Simulation summary

We ran r²SCAN0 on Ga1 O2 S1 Sb1 (P4mm) and found that its calculated band gap is 2.68 eV. We ran HISS on the (100) facet of N1 Pt1 Sc1 Ti2 (I4/mcm) (t_film = 11.4 Å) and found that its calculated band gap is 0.00 eV.